Calculated properties

Q: What does AM05 give for Be4Se3O [P-43m] (on the lattice of Be4S3O)?
A: The calculated band gap is 1.3 eV.

Q: What does DFT-PBEsol give for In7P2As2Sb3 [R3m] (remark: without LO-TO splitting)?
A: The highest zone-center phonon frequency is 296 cm-1.

Task: estimate the hybrid DFT (HSE06) result for AlBN2 [#115].
Answer: calculated band gap 4.4 eV

Q: What does DFT-PBEsol give for AlGa3P2Sb2 [#38] (remark: without LO-TO splitting)?
A: The highest zone-center phonon frequency is 401 cm-1.

Task: estimate the hybrid DFT (HSE06) result for Mg2GeS4 [#121].
Answer: calculated smallest direct gap 4.310 eV

Task: estimate the r2SCAN+D3(BJ) result for BaSrBi2B2S8 [Cm] (remark: doubtful: it includes the strain energy of another functional's geometry).
Answer: formation energy -1.2 eV/atom

Task: estimate the DFT (r2SCAN) result for Zr2AgIn [Cmmm].
Answer: lattice constant a 4.438 Å, lattice constant b 4.435 Å, lattice constant c 8.459 Å, density 8.082 g/cm³, mean distance to the nearest neighbour 3.038 Å and mean distance from In to its 12 nearest neighbours 3.125 Å

Task: estimate the hybrid DFT (HSE06) result for ZnCdGeS4 [#82].
Answer: volume 23 Å³/atom

Q: What does hybrid DFT (HSE06) give for Al2PSb [#166]?
A: The calculated band gap is 0.0 eV.

Q: What does optB88-vdW give for ZnCaO2 [#63]?
A: The volume is 13 Å³/atom.

Task: estimate the rev-vdW-DF2 result for WSTe [#160] (1 GPa).
Answer: volume 21 Å³/atom

Task: estimate the DFT (r2SCAN) result for SrRhF6 [R-3] (on the lattice of CaRhF6).
Answer: mean distance to the nearest neighbour 1.977 Å and mean distance from the Sr site to its 6 nearest neighbours 2.436 Å

Task: estimate the DFT-PBEsol result for Li4CaSb2 [R-3m].
Answer: formation energy -0.8 eV/atom

Q: What does hybrid DFT (HSE06) give for Cu2AuY3 [#123]?
A: The density of states within about 0.2 eV of the Fermi level is 0.457 states/eV per atom, the shear modulus (Hill average) is 29.88 GPa, the Young's modulus (Hill average) is 78.90 GPa, the elastic constant C11 is 103.7 GPa, the elastic constant C12 is 66.43 GPa and the elastic constant C13 is 50.30 GPa.

Task: estimate the rSCAN result for CoNbSi [#216].
Answer: formation energy -0.6 eV/atom

Q: What does BLYP give for GaPtZrLi [#216]?
A: The volume is 17 Å³/atom.